At the RPBE//rev-vdW-DF2 level, SiH2Cl2(ads) on TiSi2(111) (C54 phase, Si-terminated, precovered with N(CH3)2 at 3.7 × 10¹⁴ cm⁻²) (slab area 1.36 × 10⁻¹⁴ cm² per cell) (remark: the same calculation in rev-vdW-DF2 missed its lab check on clean surfaces; an adsorbed state may be short-lived; it may split as it lands; it binds differently on the clean surface) shows a change in adsorption energy relative to the clean surface (positive = weaker binding) of -0.18 eV.

According to optB88-vdW//rev-vdW-DF2, CH2OH adsorbed on (110)-oriented molybdenum after prior adsorption of 2.3 C₅H₅ groups per nm² (slab area 1.75 × 10⁻¹⁴ cm² per cell) (remark: the same calculation in rev-vdW-DF2 missed its lab check on clean surfaces; the clean surface's cell may differ in width) has a change in adsorption energy relative to the clean surface (positive = weaker binding) of 0.12 eV.